We ran RPBE//r2SCAN+rVV10 on the etch step *Rh + *Br → RhBr(g) (the Rh is an adatom, and takes Br from the terrace) on Rh(111) whose terrace holds 1.0 Br atoms per nm² (0.99 nm² slab cell) (remark: not checked against measurements; its electronic state is in doubt; r2SCAN+rVV10's magnetism here may be an artefact) and found that its reaction energy (to the adsorbed products, before desorption) is -0.10 eV.